TiC [Fm-3m], interstitial sodium atom
functional: PBEsol on r2SCAN geometries
remark: not checked against measurements; it pushes an atom of C off its site
solution energy of Na relative to bulk Na: 7.15 eV

interstitial Y in amorphous Ta39Al14N47, relaxed from the largest voids, mean over sites
functional: r2SCAN
remark: not checked against measurements; a learned potential made the glass
solution energy referenced to bulk Y: -0.47 eV

Ta2N [P-31m], interstitial carbon atom, most stable site, C taken from diamond
functional: r2SCAN+rVV10 on rescaled r2SCAN geometries
remark: not checked against measurements; the lowest interstitial has a host atom off its site, which may take a high barrier to reach; in the undisturbed crystal it would dissolve less, bind to vacancies more strongly and perhaps move faster
E_sol (no ZPE): -0.36 eV

TiTaN2 [I4_1/amd], bismuth incorporated on the nitrogen sublattice, an ordered alloy
functional: r2SCAN
remark: not checked against measurements
defect formation energy of dissolved Bi, chemical potentials set by bulk Bi and N2: 11.97 eV

single Ti interstitial in amorphous SiOₓ, x = 1.5, charge +1, Fermi level at mid-gap, mean over cells' lowest sites
functional: r2SCAN
remark: not checked against measurements; the glass is a bond-switching model; charge or spin leaves the guest in some cells; the glass settled further in some cells
solution energy referenced to bulk Ti: 1.69 eV
solution energy (atomic Ti reference): -2.95 eV

Pd2Si [P-62m], manganese incorporated on the silicon sublattice, the lowest of the inequivalent sites, rich limits set by the pure elements or spontaneous vacancies, ignoring other compounds
functional: RPBE on r2SCAN geometries
remark: not checked against measurements
defect formation energy of dissolved Mn, Pd-rich chemical potentials, bulk Mn reference: -0.79 eV
defect formation energy of dissolved Mn, Si-rich chemical potentials, bulk Mn reference: 1.19 eV

Ti2CN [I4_1/amd], gallium incorporated on the carbon sublattice, an ordered alloy
functional: r2SCAN
remark: not checked against measurements
solution energy of Ga relative to bulk Ga and diamond: 5.27 eV

interstitial Rh in amorphous Ga2O3, charge +3, Fermi level at mid-gap, mean over cells' lowest sites
functional: HSE06 on r2SCAN geometries
remark: not checked against measurements; a learned potential made the glass
solution energy (atomic Rh reference): -4.50 eV

V2N [P-31m], osmium incorporated on the vanadium sublattice
functional: optB86b-vdW on r2SCAN geometries
remark: not checked against measurements
defect formation energy of dissolved Os, chemical potentials fixed by bulk Os and bulk V: 2.43 eV

MoSi2 [I4/mmm], interstitial rhenium atom
functional: PBEsol on r2SCAN geometries
remark: not checked against measurements; may not be converged with the cell's size; it pushes an atom of Mo off its site
solution energy of Re relative to bulk Re: 7.61 eV

an extra Sn atom in hydrogenated amorphous carbon (a-C:H) with 36% H, charge +2, Fermi level at mid-gap, mean over cells' lowest sites
functional: DD-PBE0 on r2SCAN geometries
remark: not checked against measurements; the glass is a bond-switching model
solution energy (atomic Sn reference): 2.38 eV

W2C [P-31m], one N atom captured by the C monovacancy, the lowest of the inequivalent C sites, N next to 6 W, including the vacancy's formation, N taken from NH3 with release of H2, removed C referred to the pure element
functional: PBEsol on rescaled r2SCAN geometries
remark: not checked against measurements
E_sol (no ZPE): 0.88 eV
E_sol incl. r2SCAN ZPE: 0.48 eV

borosilicate glass with four B for every 15 Si, containing one interstitial La atom, charge +3, Fermi level at mid-gap, mean over cells' lowest sites
functional: r2SCAN
remark: not checked against measurements; the glass is a bond-switching model
solution energy referenced to bulk La: 0.61 eV
solution energy (atomic La reference): -3.32 eV

PtAl2 [Fm-3m], antimony incorporated on the platinum sublattice, rich limits set by the pure elements or spontaneous vacancies, ignoring other compounds
functional: RPBE on r2SCAN geometries
remark: not checked against measurements
defect formation energy of dissolved Sb, Pt-rich chemical potentials, bulk Sb reference: 2.45 eV
defect formation energy of dissolved Sb, Al-rich chemical potentials, bulk Sb reference: -0.19 eV

Ti2AlC [P6_3/mmc], one Cl atom captured by the Al monovacancy, Cl next to 6 Ti and 6 Al, including the vacancy's formation, Cl taken from HCl with release of H2, removed Al referred to the pure element
functional: PBEsol on rescaled r2SCAN geometries
remark: not checked against measurements
E_sol (no ZPE): 0.95 eV
E_sol incl. r2SCAN ZPE: 0.93 eV

MoC [P-6m2], In on C's site, rich limits set by the pure elements or spontaneous vacancies, ignoring other compounds
functional: PBEsol on r2SCAN geometries
remark: not checked against measurements
defect formation energy of dissolved In, Mo-rich chemical potentials, bulk In reference: 8.76 eV
defect formation energy of dissolved In, C-rich chemical potentials, bulk In reference: 9.21 eV